DFT results

r²SCAN+rVV10 run on a single Mg adatom on Cu(111) finished: nearest Cu neighbor distance in the transition-state geometry of the most favorable hop = 2.48 Å, height above the topmost atom of the clean surface at the saddle point of the lowest-barrier hop = 2.04 Å, Bader charge at the transition state for the most favourable hop = 1.09 e, unsigned Hirshfeld spin moment of the adatom in the transition state for the easiest hop = 0.00 μB
r²SCAN+rVV10 run on single Co adatom on the Mo(110) surface whose outermost layer is one-quarter Cu (remark: functionals disagree on its spin; the added element's arrangement is assumed) finished: shortest distance to an Cu atom at the most stable adsorption site = 2.35 Å, vertical adatom height in the most favourable adsorption site, referenced to the clean surface's outermost atom = 1.56 Å, Bader charge in the most favourable adsorption site = -0.19 e, adatom local spin magnetic moment, magnitude, by Hirshfeld analysis at the energetically most favorable site = 1.97 μB
DFT-PBEsol run on Mo on Pt(111)-supported pseudomorphic bilayer Cu (one adatom) (remark: functionals disagree on its spin; the added element's arrangement is assumed) finished: nearest Cu neighbor distance in the transition-state geometry of the most favorable hop = 2.40 Å, height above the topmost atom of the clean surface at the saddle point of the lowest-barrier hop = 0.45 Å, Bader charge at the transition state for the most favourable hop = 0.45 e, unsigned Hirshfeld spin moment of the adatom in the transition state for the easiest hop = 2.14 μB